DFT-LDA run on Mn5Co (space group Cmmm) finished: DOS within ~0.2 eV of EF = 1.543 states/eV per atom, spin polarization near EF = -0.03 %, maximum local spin moment = 0.345 Bohr magnetons
HSE06 hybrid DFT run on CoWP2 (space group P6_3/mmc) (remark: doubtful) finished: DOS within ~0.2 eV of EF = 0.330 states/eV per atom
MGGAC run on SrNiSi3 (space group I4mm) finished: DOS within ~0.2 eV of EF = 0.305 states/eV per atom
r²SCAN+SOC run on Hf2Zr2C3 (space group P-1) finished: DOS within ~0.2 eV of EF = 0.321 states/eV per atom
DFT-LDA run on YCoSi(100) slab (space group P4/nmm), 7.8 Å film finished: DOS within ~0.2 eV of EF = 0.655 states/eV per atom
r2SCAN meta-GGA run on Zr3Co2Cu3(10-10) slab (space group P-62m), 11.3 Å film finished: DOS within ~0.2 eV of EF = 0.740 states/eV per atom
r2SCAN meta-GGA run on SrRuGe3(100) slab (space group I4mm), 8.9 Å film finished: DOS within ~0.2 eV of EF = 0.627 states/eV per atom
GGA-PBEsol run on LaY4Au5(110) slab (space group P4/mmm), 5.0 Å film finished: DOS within ~0.2 eV of EF = 0.963 states/eV per atom
GGA-PBEsol run on Ta5Cr (space group Cmmm) finished: DOS within ~0.2 eV of EF = 1.190 states/eV per atom, isotropic shear modulus μ (Hill approximation) = 55.50 GPa, Hill-averaged Young's modulus = 153.1 GPa, Poisson's ratio (Voigt–Reuss–Hill average) = 0.380, longitudinal acoustic velocity (polycrystalline average) = 4.237 km s⁻¹, transverse acoustic velocity vT in polycrystalline form = 1.867 km s⁻¹
HSE06 hybrid DFT run on Zr2TiGe2(100) slab (space group P4/mbm), 10.4 Å film finished: DOS within ~0.2 eV of EF = 0.691 states/eV per atom
HSE06 hybrid DFT run on Mg4AgIn5(110) slab (space group P4/mmm), 4.5 Å film (remark: doubtful) finished: DOS within ~0.2 eV of EF = 0.399 states/eV per atom
r²SCAN+SOC run on Ta8Pt(100) slab (space group I4/mmm), 19.2 Å film finished: DOS within ~0.2 eV of EF = 0.844 states/eV per atom
optPBE-vdW run on BaNi2Si, (100) film, about 10 Å thick finished: DOS within ~0.2 eV of EF = 0.598 states/eV per atom
HSE06 hybrid DFT run on palladium monotelluride (space group R3m) finished: DOS within ~0.2 eV of EF = 0.362 states/eV per atom
HSE06 hybrid DFT run on Mg2Au3Ag3 (space group Immm), (100) surface, 9.6 Å film (remark: doubtful) finished: DOS within ~0.2 eV of EF = 0.277 states/eV per atom
DFT-LDA run on ScCu2Si (space group Cmcm), (001) surface, 12.6 Å film finished: DOS within ~0.2 eV of EF = 0.345 states/eV per atom
r²SCAN+rVV10 run on hafnium dodecaboride(001) slab (space group Fm-3m), 3.7 Å film finished: DOS within ~0.2 eV of EF = 0.437 states/eV per atom
r²SCAN+SOC run on RhSn2(101) slab (space group I4/mcm), 4.2 Å film finished: DOS within ~0.2 eV of EF = 0.623 states/eV per atom
WC run on ZrAu2, (110) film, about 10 Å thick, with Pd for the outermost Au finished: DOS within ~0.2 eV of EF = 0.567 states/eV per atom
r²SCAN+SOC run on HfZrMoZn (space group F-43m) finished: DOS within ~0.2 eV of EF = 0.820 states/eV per atom, average Fermi velocity = 3.645 10⁵ m/s
GGA-PBEsol run on SrPtAl2 (space group R-3m) finished: DOS within ~0.2 eV of EF = 0.708 states/eV per atom, average Fermi velocity = 4.114 10⁵ m/s
MS2 run on WSi(101) slab (space group P4/nmm), 11.0 Å film finished: DOS within ~0.2 eV of EF = 0.343 states/eV per atom
BLYP run on Sc3Pd2(100) slab (space group P4/mbm), 3.6 Å film finished: DOS within ~0.2 eV of EF = 1.250 states/eV per atom
optPBE-vdW run on Sc4FeTe(001) slab (space group C2/c), 7.6 Å film finished: DOS within ~0.2 eV of EF = 1.099 states/eV per atom
r2SCAN meta-GGA run on Mn3Ga (space group P63/mmc), (10-10) surface, 4.4 Å film (remark: not the ground state) finished: DOS within ~0.2 eV of EF = 0.914 states/eV per atom, spin polarization near EF = -31.64 %, maximum local spin moment = 3.327 Bohr magnetons
r²SCAN+rVV10 run on Co2AgAl (space group P3m1), (11-20) surface, 4.0 Å film finished: DOS within ~0.2 eV of EF = 0.669 states/eV per atom, spin polarization near EF = -32.87 %, maximum local spin moment = 2.142 Bohr magnetons
HSE06 hybrid DFT run on Hf2Ti4In2C(101) slab (space group I4/mmm), 4.9 Å film finished: DOS within ~0.2 eV of EF = 0.753 states/eV per atom
TASK run on PdAuSb2, (10-10) film, about 15 Å thick finished: DOS within ~0.2 eV of EF = 0.422 states/eV per atom
DFT-LDA run on NiAu (space group P4/nmm) finished: DOS within ~0.2 eV of EF = 1.068 states/eV per atom, average Fermi velocity = 2.637 10⁵ m/s, spin polarization near EF = -55.49 %, maximum local spin moment = 0.414 Bohr magnetons, MAE (positive for easy axis) = 0.108 meV atom⁻¹, K_MCA (> 0 for an easy axis) = 1.302 MJ/m³
r2SCAN meta-GGA run on Sc4Pd2NiZn (space group R-3m), (11-20) surface, 4.6 Å film finished: DOS within ~0.2 eV of EF = 0.932 states/eV per atom
r2SCAN meta-GGA run on Co2Pd3Ni2 (space group R3m) finished: DOS within ~0.2 eV of EF = 0.963 states/eV per atom, spin polarization near EF = -71.20 %, maximum local spin moment = 2.180 Bohr magnetons
r2SCAN meta-GGA run on V8Ir(100) slab (space group I4/mmm), 8.9 Å film finished: DOS within ~0.2 eV of EF = 1.150 states/eV per atom